Simulation summary

[ωB97X-D3(BJ)] homogeneous gas reaction WOCl₄ + HCOOH → W(HCOO)(OH)Cl₄ (addition route): Hirshfeld charge of the tungsten atom in the product = 0.69 e